Calculated properties

Q: What does DFT (LDA) give for Mo2ReS4Se2 (Cm) (at 1 gigapascals)?
A: The calculated band gap Eg is 0.00 eV.

Q: What does mBEEF give for Pb4SnS3Te2 (R3m)?
A: The calculated band gap Eg is 0.64 eV.

Task: estimate the DFT-PBEsol result for MnB2GeO6 (R-3) (↑↓↑↓ spin stacking of (10-11) planes).
Answer: calculated band gap Eg 2.19 eV

Q: What does DFT (LDA) give for NbSn2S2Se4 (P3m1) (-2.4% biaxial strain in the (0001) plane)?
A: The calculated band gap Eg is 0.00 eV.

Task: estimate the DFT-PBEsol result for a 2D sheet of WMoS3Se (uniaxial ΔL/L0 = +1% along the in-plane direction orthogonal to a shortest lattice vector).
Answer: calculated band gap Eg 1.65 eV

Task: estimate the BLYP result for CrHf2NbN4 (C2/m).
Answer: calculated band gap Eg 0.00 eV

Q: What does PBEsol+DMFT give for PdNi2Cd (P4/mmm)?
A: The calculated band gap Eg is 0.00 eV.

Task: estimate the evGW0@r²SCAN result for InSc2Al4N7 (R3m) (+2% biaxial strain in the (0001) plane, other dimensions held).
Answer: calculated band gap Eg 2.74 eV

Task: estimate the mTASK result for Al3NbMo4 (P4/mmm) (-1% biaxial strain in the (100) plane).
Answer: calculated band gap Eg 0.00 eV

Task: estimate the HSE12 result for Pb2KCuS2F2 (P-4m2) (lattice fixed to that of Pb2AgCuS2F2).
Answer: calculated band gap Eg 2.72 eV

As measured, AgAlS2 (chalcopyrite, I-42d) has a band gap of 3.13 eV.
Task: estimate the hybrid DFT (HSE06) result for AgAlS2 (silver aluminum sulfide) (Amm2).
Answer: calculated band gap Eg 0.80 eV

Task: estimate the HSE06+D3 result for C22H14N2 (P2_1/c) (at 4 gigapascals).
Answer: calculated band gap Eg 2.66 eV

Q: What does DSH give for C14H10N4O4 (P-1) (at 0.5 gigapascals)?
A: The calculated band gap Eg is 6.39 eV.

Q: What does hybrid DFT (HSE06) give for Sr5Ag (P4/mmm) ((100) in-plane biaxial strain of +1%)?
A: The calculated band gap Eg is 0.00 eV.

Q: What does PBEsol+DMFT give for V3Ru2Fe (P4/mmm) (at 12 gigapascals)?
A: The calculated band gap Eg is 0.00 eV.

Task: estimate the DFT (r2SCAN) result for Cd3Zn4SSe6 (Cm) (uniaxial strain ∥ [010]: -0.75%).
Answer: calculated band gap Eg 1.35 eV